{"formula": "Mg2SnSiAs4", "sg": "I-4", "case": "Sn vacancy", "xc": "r²SCAN+rVV10 with HSE06 band edges", "remark": "further charges may be stable", "unpaired electrons (charge +2)": 0.00, "unpaired electrons (charge +1)": 1, "unpaired electrons (charge 0)": 0.00, "unpaired electrons (charge -3)": 1}
{"formula": "Li7TaO6", "sg": "R3", "case": "substitutional Mg on the Li site (Mg_Li), site at 0 0 0, multiplicity 3, Wyckoff letter a", "xc": "r²SCAN with HSE06 band edges", "remark": "further charges may be stable", "unpaired electrons (charge +1)": 0.00, "unpaired electrons (charge 0)": 1}
{"formula": "ZrTiO4", "sg": "P2/c", "case": "Cl on O's site, site 4g at 0.24 0.08 0.59", "xc": "r²SCAN with HSE06 band edges", "remark": "further charges may be stable", "unpaired electrons (charge +1)": 0.00, "unpaired electrons (charge 0)": 1}
{"formula": "Ta2Pt3Se8", "sg": "Pbam", "case": "Pt vacancy defect (Vac_Pt), site at 0 0 0, multiplicity 2, Wyckoff letter a", "xc": "r²SCAN with HSE06 band edges", "remark": "further charges may be stable", "unpaired electrons (charge +2)": 0.00, "unpaired electrons (charge 0)": 2, "unpaired electrons (charge -1)": 1, "unpaired electrons (charge -2)": 0.00}
{"formula": "zincblende MgTe", "case": "substitutional Sb on the Te site (Sb_Te)", "xc": "r²SCAN+rVV10 with HSE06 band edges", "unpaired electrons (charge +2)": 1, "unpaired electrons (charge +1)": 0.00, "unpaired electrons (charge 0)": 1, "unpaired electrons (charge -1)": 0.00}
{"formula": "C11H10Cu2I2N2S", "sg": "P-1", "case": "N vacancy defect (Vac_N), atomic position 2i: 0.13, 0.42, 0.38", "xc": "r²SCAN+rVV10 with HSE06 band edges", "remark": "further charges may be stable", "unpaired electrons (charge 0)": 1, "unpaired electrons (charge -1)": 0.00}
{"formula": "IrP2", "sg": "P21/c", "case": "substitutional O on the P site (O_P), crystallographic site 4e, x/a = 0.34, y/b = 0.62, z/c = 0.13", "xc": "r²SCAN with HSE06 band edges", "remark": "further charges may be stable", "unpaired electrons (charge +1)": 0.00, "unpaired electrons (charge 0)": 1}
{"formula": "Mg2V2O7", "sg": "P-1", "case": "Eu on Mg's site, site 2i at 0.07 0.29 0.58", "xc": "r²SCAN with HSE06 band edges", "unpaired electrons (charge +2)": 5, "unpaired electrons (charge +1)": 6, "unpaired electrons (charge 0)": 7}
{"formula": "baghdadite (Ca3ZrSi2O9)", "case": "substitutional N on the O site (N_O), crystallographic site 4e, x/a = 0.38, y/b = 0.61, z/c = 0.73", "xc": "r²SCAN with HSE06 band edges", "unpaired electrons (charge +1)": 2, "unpaired electrons (charge 0)": 1, "unpaired electrons (charge -1)": 0.00}
{"formula": "3R β-CuSCN", "sg": "R3m", "case": "interstitial S", "xc": "r²SCAN with HSE06 band edges", "unpaired electrons (charge 0)": 0.00, "unpaired electrons (charge -1)": 1, "unpaired electrons (charge -2)": 0.00}
{"formula": "CeHf3O8", "sg": "P-1", "case": "Hf vacancy defect (Vac_Hf), atomic position 2i: 0.23, 0.71, 0.99", "xc": "r²SCAN with HSE06 band edges", "remark": "further charges may be stable", "unpaired electrons (charge +2)": 0.00, "unpaired electrons (charge +1)": 1, "unpaired electrons (charge 0)": 0.00, "unpaired electrons (charge -1)": 1, "unpaired electrons (charge -4)": 0.00}
{"formula": "c-In2O3", "case": "substitutional Al on the In site (Al_In), site at 0 0 0, multiplicity 8, Wyckoff letter a", "xc": "r²SCAN with HSE06 band edges", "unpaired electrons (charge +2)": 0.00, "unpaired electrons (charge +1)": 1, "unpaired electrons (charge 0)": 0.00}